First-principles data

HSE06 gives the vacancy-lanthanum pair (V_O–La_Zr) in monoclinic ZrO₂ (charge +2, spin 1/2, on the O site with 3 Zr at a mean 2.09 Å, about C1 symmetry, nucleus: O with 3 Zr at 2.04 to 2.16 Å, 2.77 Å from the atom with the most spin) a ¹⁷O A-tensor eigenvalue of smallest magnitude of -0.06 MHz, an intermediate-magnitude principal value of the ¹⁷O hyperfine tensor of 0.18 MHz, a ¹⁷O principal hyperfine coupling constant (largest in magnitude) of -20.1 MHz and a core-polarization contribution to the ¹⁷O isotropic hyperfine coupling constant of 5.57 MHz.
HSE06 predicts that the copper-tin pair (Cuᵢ–Sn_Si) in α-quartz SiO₂ (P3₂21) (charge +2, spin 1/2, about C1 symmetry, nucleus: O with 2 Si at 1.65 to 1.67 Å and 1 Cu at 2.22 Å, 2.22 Å from the atom with the most spin) has a ¹⁷O A-tensor eigenvalue of smallest magnitude of -14.3 MHz, an intermediate-magnitude principal value of the ¹⁷O hyperfine tensor of -14.3 MHz, a ¹⁷O principal hyperfine coupling constant (largest in magnitude) of -34.1 MHz and a core-polarization contribution to the ¹⁷O isotropic hyperfine coupling constant of 4.67 MHz.
HSE06 gives an antimony dopant on an yttrium site (Sb_Y) in cubic Y₂O₃ (charge +1, spin 1/2, on the Y site with 6 O at a mean 2.28 Å, about C3 symmetry, nucleus: O with 1 Sb at 2.22 Å and 3 Y at 2.29 to 2.35 Å, 2.22 Å from the atom with the most spin, mean of 3 alike) (remark: this charge is never the stable one) a ¹⁷O A-tensor eigenvalue of smallest magnitude of -60.9 MHz, an intermediate-magnitude principal value of the ¹⁷O hyperfine tensor of -61.1 MHz, a ¹⁷O principal hyperfine coupling constant (largest in magnitude) of -114 MHz and a core-polarization contribution to the ¹⁷O isotropic hyperfine coupling constant of 13.7 MHz.
HSE06 gives a titanium dopant on a lanthanum site (Ti_La) in hexagonal La₂O₃ (P3̄m1) (charge 0, spin 1/2, about Cs symmetry, nucleus: O with 1 Ti at 1.98 Å and 3 La at 2.36 to 2.37 Å, 1.98 Å from the atom with the most spin) a ¹⁷O A-tensor eigenvalue of smallest magnitude of 6.31 MHz, an intermediate-magnitude principal value of the ¹⁷O hyperfine tensor of 6.89 MHz, a ¹⁷O principal hyperfine coupling constant (largest in magnitude) of -11.4 MHz and a core-polarization contribution to the ¹⁷O isotropic hyperfine coupling constant of 3.05 MHz.
HSE06 gives Ti on Hf's site next to a vacancy of O in HfSiO4 (I41/amd) (charge -2, spin 1, about Cs symmetry, nucleus: O with 1 Si at 1.58 Å and 1 Hf at 1.99 Å, 2.89 Å from the atom with the most spin) a ¹⁷O A-tensor eigenvalue of smallest magnitude of -3.22 MHz, an intermediate-magnitude principal value of the ¹⁷O hyperfine tensor of -3.30 MHz, a ¹⁷O principal hyperfine coupling constant (largest in magnitude) of -5.84 MHz and a core-polarization contribution to the ¹⁷O isotropic hyperfine coupling constant of 0.39 MHz.
HSE06 gives the sulfur-nitrogen pair (S_O–N_O) in monoclinic HfO₂ (P2₁/c) (charge 0, spin 1/2, on the O site with 4 Hf at a mean 2.20 Å and the O site with 3 Hf at a mean 2.08 Å, about C1 symmetry, nucleus: O with 4 Hf at 2.14 to 2.25 Å, 2.61 Å from the atom with the most spin) (remark: this charge is never the stable one) a ¹⁷O A-tensor eigenvalue of smallest magnitude of -4.22 MHz, an intermediate-magnitude principal value of the ¹⁷O hyperfine tensor of -4.48 MHz, a ¹⁷O principal hyperfine coupling constant (largest in magnitude) of -16.4 MHz and a core-polarization contribution to the ¹⁷O isotropic hyperfine coupling constant of 3.05 MHz.
HSE06 predicts that W on In's site next to interstitial F in InGaZnO4 (P2/m) (Ga and Zn ordered in rows, charge +1, spin 1/2, on the In site with 6 O at a mean 2.19 Å, about Cs symmetry, nucleus: O with 1 W at 2.02 Å, 1 Zn at 2.08 Å and 2 In at 2.23 to 2.24 Å, 2.02 Å from the atom with the most spin, mean of 2 alike) (remark: sensitive to the k-mesh) has a ¹⁷O A-tensor eigenvalue of smallest magnitude of 0.04 MHz, an intermediate-magnitude principal value of the ¹⁷O hyperfine tensor of 0.99 MHz, a ¹⁷O principal hyperfine coupling constant (largest in magnitude) of -15.6 MHz and a core-polarization contribution to the ¹⁷O isotropic hyperfine coupling constant of 2.37 MHz.
HSE06 predicts that the silicon-aluminum pair (Si_Ge–Al_Ge) in rutile GeO₂ (charge 0, spin 1/2, about Cs symmetry, nucleus: O with 1 Si at 1.78 Å and 2 Ge at 1.90 to 1.95 Å, 2.54 Å from the atom with the most spin, mean of 2 alike) has a ¹⁷O A-tensor eigenvalue of smallest magnitude of 2.19 MHz, an intermediate-magnitude principal value of the ¹⁷O hyperfine tensor of 2.35 MHz, a ¹⁷O principal hyperfine coupling constant (largest in magnitude) of -15.1 MHz and a core-polarization contribution to the ¹⁷O isotropic hyperfine coupling constant of 4.58 MHz.
HSE06 gives the vacancy-scandium pair (V_Mg–Sc_Mg) in cubic MgO (Fm3̄m) (charge +1, spin 1, about C2v symmetry, nucleus: O with 5 Mg at 2.12 to 2.23 Å, with the most spin, mean of 2 alike) (remark: HSE06, which gave the structure, may spread the hole too far) a ¹⁷O A-tensor eigenvalue of smallest magnitude of 32.6 MHz, an intermediate-magnitude principal value of the ¹⁷O hyperfine tensor of 34.0 MHz, a ¹⁷O principal hyperfine coupling constant (largest in magnitude) of -135 MHz and a core-polarization contribution to the ¹⁷O isotropic hyperfine coupling constant of 47.6 MHz.
HSE06 predicts that the oxygen vacancy (V_O) in rutile TiO₂ (charge 0, spin 1, about C1 symmetry, nucleus: O with 3 Ti at 1.87 to 2.00 Å, 9.32 Å from the atom with the most spin) has a ¹⁷O A-tensor eigenvalue of smallest magnitude of 0.23 MHz, an intermediate-magnitude principal value of the ¹⁷O hyperfine tensor of 4.42 MHz, a ¹⁷O principal hyperfine coupling constant (largest in magnitude) of 6.01 MHz and a core-polarization contribution to the ¹⁷O isotropic hyperfine coupling constant of -0.79 MHz.
HSE06 gives the tin-lithium pair (Sn_Ga–Li_Ga) in β-Ga₂O₃ (charge +1, spin 1, on the Ga site with 4 O at a mean 1.84 Å and the Ga site with 6 O at a mean 2.00 Å, about Cs symmetry, nucleus: O with 3 Ga at 1.85 to 1.96 Å, 2.51 Å from the atom with the most spin, mean of 2 alike) a ¹⁷O A-tensor eigenvalue of smallest magnitude of -4.97 MHz, an intermediate-magnitude principal value of the ¹⁷O hyperfine tensor of -5.09 MHz, a ¹⁷O principal hyperfine coupling constant (largest in magnitude) of -35.5 MHz and a core-polarization contribution to the ¹⁷O isotropic hyperfine coupling constant of 8.54 MHz.
HSE06 gives Hf on Al's site next to a vacancy of O in α-Al2O3 (R-3c) (charge -2, spin 1/2, about C1 symmetry, nucleus: O with 3 Al at 1.83 to 1.99 Å and 1 Hf at 2.11 Å, 2.11 Å from the atom with the most spin) a ¹⁷O A-tensor eigenvalue of smallest magnitude of -3.31 MHz, an intermediate-magnitude principal value of the ¹⁷O hyperfine tensor of -3.54 MHz, a ¹⁷O principal hyperfine coupling constant (largest in magnitude) of -22.9 MHz and a core-polarization contribution to the ¹⁷O isotropic hyperfine coupling constant of 4.32 MHz.
HSE06 predicts that the titanium-fluorine pair (Ti_Hf–F_O) in HfZrO₄ (Pc) (polar orthorhombic phase, Hf and Zr in alternate (001) planes, charge 0, spin 1/2, on the O site with 2 Hf and 1 Zr at a mean 2.11 Å, about C1 symmetry, nucleus: O with 1 Ti at 2.10 Å, 2 Zr at 2.12 to 2.25 Å and 1 Hf at 2.21 Å, 2.1 Å from the atom with the most spin) has a ¹⁷O A-tensor eigenvalue of smallest magnitude of -1.67 MHz, an intermediate-magnitude principal value of the ¹⁷O hyperfine tensor of 4.78 MHz, a ¹⁷O principal hyperfine coupling constant (largest in magnitude) of 5.01 MHz and a core-polarization contribution to the ¹⁷O isotropic hyperfine coupling constant of 0.47 MHz.
HSE06 gives Tc on In's site in bixbyite In2O3 (Ia-3) (charge +3, spin 1/2, on the In site with 6 O at a mean 2.19 Å, about C2 symmetry, nucleus: O with 1 Tc at 1.85 Å and 3 In at 2.34 to 2.42 Å, 1.85 Å from the atom with the most spin, mean of 2 alike) a ¹⁷O A-tensor eigenvalue of smallest magnitude of 7.81 MHz, an intermediate-magnitude principal value of the ¹⁷O hyperfine tensor of 9.75 MHz, a ¹⁷O principal hyperfine coupling constant (largest in magnitude) of -35.7 MHz and a core-polarization contribution to the ¹⁷O isotropic hyperfine coupling constant of 10.1 MHz.
HSE06 predicts that an aluminum dopant on a silicon site (Al_Si) in tetragonal ZrSiO₄ (I4₁/amd) (charge 0, spin 1/2, about Cs symmetry, nucleus: O with 1 Al at 1.82 Å and 2 Zr at 2.22 to 2.36 Å, with the most spin) (remark: a lower, rearranged state exists) has a ¹⁷O A-tensor eigenvalue of smallest magnitude of 77.8 MHz, an intermediate-magnitude principal value of the ¹⁷O hyperfine tensor of 79.9 MHz, a ¹⁷O principal hyperfine coupling constant (largest in magnitude) of -299 MHz and a core-polarization contribution to the ¹⁷O isotropic hyperfine coupling constant of 106 MHz.
HSE06 gives a scandium dopant on a tin site (Sc_Sn) in cassiterite (SnO₂) (charge 0, spin 1/2, about Cs symmetry, nucleus: O with 2 Sn at 2.03 to 2.05 Å and 1 Sc at 2.09 Å, 2.95 Å from the atom with the most spin, mean of 2 alike) a ¹⁷O A-tensor eigenvalue of smallest magnitude of 0.34 MHz, an intermediate-magnitude principal value of the ¹⁷O hyperfine tensor of 0.45 MHz, a ¹⁷O principal hyperfine coupling constant (largest in magnitude) of -12.3 MHz and a core-polarization contribution to the ¹⁷O isotropic hyperfine coupling constant of 3.37 MHz.